Within rev-vdW-DF2, C adlayer on the Ir(100) surface (1.19 nm² cell) is found to have an electron work function at a surface coverage of 6.7 nm⁻² of 5.70 eV and an average QTAIM (Bader) charge per adsorbate at 6.7 nm⁻² of -0.59 e. Within rev-vdW-DF2, atomic nickel adsorbed as a layer on Al-terminated NiAl(100) (1.0 nm² cell) (remark: the program warned about an electronic state) is found to have an electron work function at a surface coverage of 20.1 nm⁻² of 4.93 eV and an average QTAIM (Bader) charge per adsorbate at 20.1 nm⁻² of -0.58 e. An unsupported (101̄0) film with a thickness of 1.78 nm, made of Ta₂N [P3̄m1, trigonal] (20 atomic layers, both faces Ta-terminated and cut 0.89 Å above the next Ta layer) was studied in PBEsol on rescaled r²SCAN geometries (remark: this method missed its lab check on elements' work functions), where its Φ equals 4.30 eV. An unsupported (001) film with a thickness of 1.84 nm, made of PdSi [Pnma, orthorhombic] (24 atomic layers, both faces Si-terminated and cut 0.73 Å above the next Pd layer) was studied in PBEsol on rescaled r²SCAN geometries (remark: this method missed its lab check on elements' work functions), where its Φ equals 4.66 eV.